- orthorhombic Si$_{5}$CGe$_{4}$ (Imm2, no. 44): r2SCAN (remark: doubtful: it includes the strain energy of another functional's geometry) formation energy from the elements 0.14 eV per atom
- monoclinic MgCd$_{2}$ZnHg$_{2}$O$_{6}$ (Cm, no. 8): SevenNet-l3i5 (machine-learned potential) formation energy from the elements -1.04 eV per atom
- rhombohedral Al$_{2}$NP (R3m, no. 160): PET-OMat-S (machine-learned potential) formation energy from the elements -0.70 eV per atom
- rhombohedral GaB$_{3}$SbP$_{3}$ (R3m, no. 160): MACE-MPA-0 (machine-learned potential) formation energy from the elements 0.01 eV per atom
- orthorhombic K$_{2}$NaAlAs$_{2}$ (Ibam, no. 72): r2SCAN (remark: doubtful: it includes the strain energy of another functional's geometry) formation energy from the elements -0.73 eV per atom
- GeSb2SeTe3 (R3m), sheet, 1 layer: r2SCAN+rVV10 (remark: doubtful: it includes the strain energy of another functional's geometry) formation energy from the elements -0.06 eV per atom
- WMoTe2Se2, sheet: PET-MAD-S 1.6 (machine-learned potential) formation energy from the elements -0.41 eV per atom
- In$_{3}$Ga$_{3}$S$_{3}$Te$_{2}$Se, two-dimensional structure: PBE (remark: doubtful: it includes the strain energy of another functional's geometry) formation energy from the elements -0.46 eV per atom